Calculated properties

HSE06 gives the palladium interstitial (Pdᵢ) in C in Fd3̄m (in the lowest-lying minimum on its diffusion path) (remark: the same calculation in r2SCAN missed its lab check) a lowest principal value of the force dipole tensor at defect charge q = 0 (positive when it dilates the crystal) of 42.6 eV, a second-largest principal component of the elastic dipole tensor for charge state 0 (positive if the defect expands the lattice) of 57.0 eV and a largest eigenvalue of the defect force-dipole tensor at charge 0 (positive when the defect expands the lattice) of 100.8 eV.

DD-r2SCAN predicts that Li on Zn's site in InGaZnO4 in P2/m (with its cations ordered, in its lowest form at each charge) (remark: the supercell may bias an open shell's anisotropy; not checked against measurements) has a lowest principal value of the force dipole tensor at defect charge q = 0 (positive when it dilates the crystal) of -2.2 eV, a second-largest principal component of the elastic dipole tensor for charge state 0 (positive if the defect expands the lattice) of -0.8 eV and a largest eigenvalue of the defect force-dipole tensor at charge 0 (positive when the defect expands the lattice) of 0.9 eV.